Calculated properties

Within MACE-MPA-0 (machine-learned potential), IrCo2 (P-3m1) (remark: not the ground state) is found to have a lowest optical phonon frequency at Γ (imaginary shown as negative) of 96.12 cm⁻¹.
Hf$_2$SiC (P4/mmm) was studied in PET-OMAD-S (machine-learned potential), where its lowest optical phonon frequency at Γ (imaginary shown as negative) equals -43.89 cm⁻¹.
Within PET-MAD-S 1.6 (machine-learned potential), ordered PdAl$_{0.75}$Ga$_{0.25}$ (R3) is found to have a lowest optical phonon frequency at Γ (imaginary shown as negative) of 112.0 cm⁻¹.
As measured, unstrained TiO2 (orthorhombic) has a refractive index of 2.586 (293 K). As measured, unstrained TiO2 (rutile, P42/mnm) has an electronic permittivity of 7.37 (weighted mean over directions). Within PBEsol, TiO$_2$ (Pnma) (+2.25% [100]/[010] shear strain) is found to have a lowest optical phonon frequency at Γ (imaginary shown as negative) of 30.10 cm⁻¹, a ⟨ε$_∞$⟩ of 4.351 and a zero-frequency electronic refractive index (directional average) of 2.086.
1T-HfSe$_2$ (biaxial ε$_∥$ = +3%, (0001) plane) was studied in rev-vdW-DF2, where its lowest optical phonon frequency at Γ (imaginary shown as negative) equals 91.27 cm⁻¹.
Within PBEsol, ThGa$_2$ (I4$_1$/amd) is found to have a lowest optical phonon frequency at Γ (imaginary shown as negative) of 55.29 cm⁻¹.
Within PBEsol, ordered Mg$_2$Ge$_{0.5}$Sn$_{0.5}$O$_4$ (P2/m) (using the Mg$_4$HfSnO$_8$ cell parameters) is found to have a lowest optical phonon frequency at Γ (imaginary shown as negative) of 97.06 cm⁻¹, a ⟨ε$_∞$⟩ of 3.677 and a zero-frequency electronic refractive index (directional average) of 1.918.
Within PBE+D3(BJ), SrAu$_2$ (P6/mmm) (biaxial ε$_∥$ = -1%, (0001) plane) is found to have a lowest optical phonon frequency at Γ (imaginary shown as negative) of 48.48 cm⁻¹.
Ag$_3$YBr$_6$ (Fm$\bar{3}$m) was studied in MACE-MPA-0 (machine-learned potential), where its lowest optical phonon frequency at Γ (imaginary shown as negative) equals -74.23 cm⁻¹.
α-SnO (P4/nmm) (+1% biaxial strain in the (001) plane) was studied in PBE+D3(BJ), where its lowest optical phonon frequency at Γ (imaginary shown as negative) equals 107.7 cm⁻¹.
In$_3$AsSb$_2$ (I$\bar{4}$m2) (biaxial ε$_∥$ = +0.75%, (001) plane) was studied in PET-MAD-S 1.6 (machine-learned potential), where its lowest optical phonon frequency at Γ (imaginary shown as negative) equals 43.52 cm⁻¹.
Within PBE, Si$_2$P$_2$O (Cmc2$_1$) is found to have a lowest optical phonon frequency at Γ (imaginary shown as negative) of 101.6 cm⁻¹, a ⟨ε$_∞$⟩ of 7.376 and a zero-frequency electronic refractive index (directional average) of 2.716.
Measurements on ZnSiN2 (Pna21) find a refractive index of 2.18 (film, at 676.4 nm, in the basal plane, TM guided mode, assumed to be n_y). orthorhombic ZnSiN$_2$ was studied in PBE, where its lowest optical phonon frequency at Γ (imaginary shown as negative) equals 138.2 cm⁻¹, its ⟨ε$_∞$⟩ equals 5.188 and its zero-frequency electronic refractive index (directional average) equals 2.278.
GeInSbSe$_4$ (I$\bar{4}$m2) was studied in SevenNet-0 (machine-learned potential), where its lowest optical phonon frequency at Γ (imaginary shown as negative) equals -114.7 cm⁻¹.
NiAs$_2$ (C2/c) was studied in PBEsol, where its lowest optical phonon frequency at Γ (imaginary shown as negative) equals 39.75 cm⁻¹.
Cr$_3$GaP (Pm$\bar{3}$m) was studied in SevenNet-0 (machine-learned potential), where its lowest optical phonon frequency at Γ (imaginary shown as negative) equals -144.5 cm⁻¹.